Computed values

Zr₂FeZn₃ intermetallic (R-3m) / LDA / D(E) averaged from about 0.4 eV below to about 0.4 eV above E_F 1.025 states/eV per atom / maximum local spin moment 0.978 μ_B
SrGaB₂O₆ (R-3) / PBEsol / D(E) averaged from about 0.4 eV below to about 0.4 eV above E_F 0.568 states/eV per atom
Ti₆Cd₂Cu intermetallic (Fmmm) / r²SCAN / D(E) averaged from about 0.4 eV below to about 0.4 eV above E_F 0.784 states/eV per atom / maximum phonon frequency at Γ (simulation cell) 283.5 cm^-1
Ca3YAl8 (P3m1) / vdW-DF-C09 / D(E) averaged from about 0.4 eV below to about 0.4 eV above E_F 0.526 states/eV per atom